Computed values

Task: estimate the transition-state theory on optB88-vdW//r2SCAN+rVV10 result for the reaction O-H* + HfCp(NMe2)3 → O-Hf(C5H5)(NMe2)2* + HNMe2 (HfCp(NMe2)3 = (cyclopentadienyl)tris(dimethylamido)hafnium) at a full inhibitor layer of butanoic acid (bound by nPrCOOH + OH* → C4H7O2* + H2O; 3.4 per nm²), less one molecule per cell, on amorphous SiO₂ surface with an OH density of 4.1 nm⁻² (A = 1.45 nm², P = 10 Pa) (remark: not checked against measurements; from a constrained structure, not a true saddle; one patch of a glass that a learned potential made; the separated products may be too high; the slab has a lower form; with estimated vibrations).
Answer: log10(net TOF / s⁻¹) at 150 °C, without competing reactions 4.1, log10(net TOF / s⁻¹) at 250 °C, without competing reactions 4.1 and log10(net TOF / s⁻¹) at 350 °C, without competing reactions 4.0